Calculated properties

When a free-standing (001) film of 6 cation layers cut from tetragonal (P42/nmc) Hf0.5Zr0.5O2 (indexed on a 3.6 × 3.6 × 5.2 Å cell, Hf and Zr in alternate planes, with 1 × (O replaced by 2 Cl) on each face per 26 Å² cell) is calculated with HSE06 on r2SCAN+rVV10 geometries (remark: not checked against measurements), the parent-crystal ΔE vs. bulk monoclinic (P21/c) is 124.3 meV per cation. When a free-standing (101) film of 5 cation layers cut from tetragonal (P42/nmc) HfO2 (indexed on a 3.6 × 3.6 × 5.2 Å cell, with 3 HCl taken up on each face per 45 Å² cell) is calculated with PBEsol on r2SCAN+rVV10 geometries (remark: not checked against measurements), the parent-crystal ΔE vs. bulk monoclinic (P21/c) is 134.8 meV per cation. When a freestanding (112)-oriented tetragonal ZrO2 (P42/nmc) thin film with a thickness of 8 cation layers (Miller indices referred to a 3.6 × 3.6 × 5.2 Å cell, 5 H2O adsorbed per 37 Å² surface cell on each side) is calculated with LDA on r2SCAN+rVV10 geometries (remark: not checked against measurements), the parent-crystal ΔE vs. bulk monoclinic (P21/c) is 54.7 meV per cation.